DFT results

At the DFT-PBE level, the (100) surface of Au5Ag (C2/m) (21.5 Å film) shows a specific surface energy of 0.68 J/m2. According to DFT-PBE, a neutral Ga interstitial in Ga3AsSb2 (P3m1) (24-atom cell) has a near-Fermi-level density of states (DOS, window half-width ≈ 0.4 eV) of 0.125 states/eV per atom. Experimentally, bulk Ga0.5In0.5P (alloy, F-43m) has a band gap of 1.9 eV (298 K, direct, random alloy (disordered Ga/In)). According to HSE06@PBE, a (11-20)-oriented InGaP2 surface (P3m1) (10.0 Å film) has a computed lowest direct bandgap of 2.186 eV. At the DFT-PBE level, a (0001)-oriented β-silicon nitride surface (P6_3/m) (7.3 Å film) shows an IP of 5.76 eV.